[PBEsol] SnZnCdO4 [#51]: bulk modulus = 146 GPa
[PBEsol] GaHgSbS [#160]: bulk modulus = 53 GPa
[PBEsol] GaBAs2 [P-4m2]: bulk modulus = 97 GPa
[r²SCAN] PtAg2Sn4 [C2/m]: bulk modulus = 76 GPa
[PET-OMat-S+D3(BJ) (machine-learned potential)] Sn4HfS4Se6 [P3m1]: bulk modulus = 33 GPa
[SevenNet-l3i5 (machine-learned potential)] In6AsN5 [#157]: bulk modulus = 102 GPa
[PET-OMat-S (machine-learned potential)] Au3Ta [#59]: bulk modulus = 168 GPa
[PET-MAD-S 1.6 (machine-learned potential)] SnMgCs2S4 [#121]: bulk modulus = 25 GPa
[PBEsol] MoTeSe [#31]: bulk modulus = 112 GPa
[MACE-MPA-0 (machine-learned potential)] AlRh3Ce2 [#166], lattice fixed to that of La2Rh3Al: bulk modulus = 99 GPa
[SevenNet-l3i5 (machine-learned potential)] HgTlNO3Cl2 [#194]: bulk modulus = 12 GPa
[HSE06] YCa2Te3 [#164]: bulk modulus = 47 GPa